Computed values

PET-OMAD-S (machine-learned potential) gives GeSi4C5 [Imm2] an elastic Debye temperature of 980.0 K. RPA@r2SCAN gives CeSnO4 [P4/mmm] (SL with (m, n) = (1, 1)) a formation energy of -2.54 eV/atom. r2SCAN-L predicts that MgCdZnTe3 [R3m] has a calculated band gap of 1.37 eV. LDA predicts that In2Al2PAs3 [P-4m2] has a formation energy of -0.33 eV/atom. PET-OMat-S (machine-learned potential) gives Sn4PbSi3 [R3m] an elastic constant C44 of 20.14 GPa, a Poisson's ratio (Hill average) of 0.283, a longitudinal speed of sound in a polycrystal of 3.736 km/s, a transverse speed of sound in a polycrystal of 2.055 km/s and an elastic Debye temperature of 217.6 K. LDA gives InGeTe2 [R-3m] (+1% strain applied along the [1-100] axis) (remark: without LO-TO splitting) a highest zone-center phonon of 149 cm-1. SOGGA predicts that BaPtAl6 [P4/mmm] has a volume of 20.2 Å³/atom. HSE06 predicts that ZrTiNbGa [Cmm2] has a calculated band gap of 0.00 eV. PET-OMat-S+D3(BJ) (machine-learned potential) gives SrCa2N2 [P-3m1] a volume of 18.2 Å³/atom. GGA-PBEsol gives Ir3Ga [P4/mmm] a resistivity times mean free path, ρλ (in the basal plane) of 6.366 10⁻¹⁶ Ω m², a resistivity times mean free path, ρλ (along c) of 8.722 10⁻¹⁶ Ω m², a Poisson's ratio (Hill average) of 0.332, a longitudinal speed of sound in a polycrystal of 4.841 km/s, a transverse speed of sound in a polycrystal of 2.431 km/s and an elastic Debye temperature of 336.7 K. HSE06 predicts that YAg5Sb [P4/mmm] (remark: doubtful: it relaxed to a cell whose proportions differ from the given one's by over 8%) has a calculated band gap of 0.00 eV. PET-MAD-S 1.6 (machine-learned potential) predicts that CaMgPd2Zn [I-4m2] has a shear modulus (Hill average) of 23.23 GPa, a Young's modulus (Hill average) of 62.78 GPa, an elastic constant C11 of 83.69 GPa, an elastic constant C12 of 54.63 GPa, an elastic constant C13 of 62.70 GPa and an elastic constant C33 of 124.4 GPa. LDA predicts that CsZnTlCl4 [I4mm] (remark: without LO-TO splitting) has a highest zone-center phonon of 253 cm-1. SevenNet-l3i5 (machine-learned potential) predicts that In2GaAlSbAs2P [Cm] has a formation energy of -0.27 eV/atom. GFN1-xTB (tight binding) predicts that Al2Ga2SbAs3 [Pmm2] (+1.5% equibiaxial strain in (001), other strain components zero) has a lowest optical phonon at the zone centre (negative if imaginary) of 26.91 cm⁻¹. GGA-PBEsol gives Cs2LiYI6 [Fm-3m] a volume of 41.0 Å³/atom.